Calculated properties

| Compound | Symmetry | System | Functional | Remark | Substitution energy [eV] |
|---|---|---|---|---|---|
| zinc blende InSb | - | N_Sb, substitution level 1/16 | r2SCAN | - | 1.65 |
| monoclinic CrAl5 | C2/c, No. 15 | Mo_Cr, substitution level 1/6 | PBEsol | - | -0.82 |
| rock-salt ScN | Fm-3m | Pb substituting for Sc, 1 in 16 | SevenNet-l3i5 (machine-learned potential) | - | 6.71 |
| monoclinic Nb2AsP | C2, No. 5 | Ti_Nb (site 3 of 5), substitution level 1/16 | HSE06 | doubtful: it includes the strain energy of another functional's geometry | 0.07 |
| triclinic LaAu3As2 | P-1, No. 2 | Zr_La, substitution level 1/4 | HSE06 | doubtful: it includes the strain energy of another functional's geometry | 2.77 |
| Ga2AlB2P5 | Cm | Sn substituting for Ga (site 2 of 2), 1 in 10 | PBEsol | - | 1.77 |
| ScCuOS | R-3m | N substituting for O, 1 in 8 | PBEsol | - | 3.71 |
| Ge11Si | C2 | In substituting for Si, 1 in 4 | HSE06 | doubtful | 0.87 |